Tb3Fe5O12 garnet; RPBE; bulk modulus: 134 GPa